First-principles data

Calculations on AgHgF3 (space group R3c) with HSE06 yield a calculated energy gap of 1.6 eV. With r2SCAN, we obtain for a (21-30) slab of InAlO3 (space group P63/mmc) an E_surf of 1.4 J/m². Calculations on a (20-3) slab of Ti6O11 (space group C2/m) with r2SCAN yield an E_surf of 0.9 J/m². With r²SCAN+rVV10, we obtain for Al3SbTe3 (space group Pmn21) an atomic volume of 31 Å³/atom.